{"formula": "tantalum chromium gallium carbide (TaCrGaC)", "sg": "P-3m1", "xc": "DFT-r2SCAN", "DOS within ~0.2 eV of EF [states/eV per atom]": 0.537}
{"formula": "intermetallic CuZn3Ga (0 1 0) surface", "sg": "Cmcm", "case": "t_film = 17.2 Å", "xc": "HISS", "calculated E_gap [eV]": 0.0}
{"formula": "cadmium tin zinc telluride (CdSnZn2Te4)", "sg": "I-4", "xc": "DFT-HSE06", "calculated widest gap in the density of states around EF [eV]": 0.919, "calculated occupied-unoccupied gap [eV]": 0.919}
{"formula": "CdHg2S2Se", "sg": "Cmc21", "xc": "DFT-HSE06", "calculated widest gap in the density of states around EF [eV]": 0.803, "calculated occupied-unoccupied gap [eV]": 0.803}
{"formula": "potassium zinc cadmium hydride (K6ZnCdH10)", "sg": "I-42m", "xc": "PBEsol+D3", "orientationally averaged effective hole mass (harmonic average) [m_0]": 1.633, "alloy formation enthalpy from the I4/mcm parent compounds K3ZnH5 and K3CdH5 [meV per atom]": 1.849}
{"formula": "intermetallic FePt2Ni2 (11-20) surface", "sg": "R3m", "case": "t_film = 6.6 Å", "xc": "DFT-r2SCAN", "average distance from each atom to its closest neighbor [Å]": 2.480, "vertical distance between the film's topmost and bottommost nuclei [Å]": 5.316, "shortest interatomic distance d_min [Å]": 2.329}
{"formula": "intermetallic ScPtPdZn (1 0 0) surface", "sg": "I-4m2", "case": "t_film = 8.2 Å", "xc": "PBEsol+DMFT", "largest long-lived d-shell local moment in the paramagnetic state [μ_B]": 0.000, "maximum instantaneous local moment of a d shell [μ_B]": 0.690, "quasiparticle mass enhancement": 1.002}
{"formula": "intermetallic Ti2CrRh (1 1 0) surface", "sg": "P4/mmm", "case": "t_film = 4.2 Å", "xc": "DFT-HSE06", "remark": "doubtful: it includes the strain energy of another functional's geometry", "E_surf [J m-2]": 2.5}